Crystal & Symmetry & Case & Theory & Lowest Γ-point phonon frequency excluding acoustic modes (imaginary reported as negative) [1/cm] \\
\hline
SrHgPBr & Pmm2 & -1% uniaxial strain along [001] & PET-OMAD-S+D3(BJ) (machine-learned potential) & 59.72 \\